Computed values

crystal, symmetry, method, result
Rb2Na2TeSe, P4mm, r2SCAN+rVV10, E_above_hull 11 meV per atom; crystal binding energy relative to isolated atoms 2.77 eV per atom; calculated density 3.50 g cm⁻³; formation energy per atom including spin-orbit coupling -1.244 eV per atom
La2Rh2In, Immm, r2SCAN, bare conduction-electron plasma energy Ep 3.67 eV; smallest eigenvalue of the unscreened plasma frequency tensor 3.02 eV; lowest bulk plasmon energy 10.47 eV; fraction of incident sunlight absorbed by an opaque specimen 45 %; VLT (10 nm film) 27 %; spectral extent of optical hyperbolicity 0.00 eV
YRuPdSi2, I-4m2, r2SCAN, G 91.1 GPa; Young modulus 229 GPa; lateral contraction ratio ν 0.26; calculated density 7.08 g cm⁻³; bulk modulus 158 GPa; Ranganathan–Ostoja-Starzewski anisotropy index 0.22
Rh2TiAl, I4/mmm, r2SCAN, bare conduction-electron plasma energy Ep 4.38 eV; smallest eigenvalue of the unscreened plasma frequency tensor 1.60 eV; lowest bulk plasmon energy 17.32 eV; fraction of incident sunlight absorbed by an opaque specimen 46 %; VLT (10 nm film) 21 %; spectral extent of optical hyperbolicity 1.07 eV